CGaNb2 MAX phase (P63/mmc, #194), under biaxial strain of +0.8% in the (10-10) plane
functional: PBEsol
average DOS within approximately ±0.2 eV of the Fermi level: 0.432 states/eV per atom
strain energy Es: 2.082 meV atom⁻¹
mean in-plane stress (negative in compression): 2.863 GPa

GaGeTaZn (I-4m2, #119)
functional: PBEsol
ΔHf: -0.11 eV atom⁻¹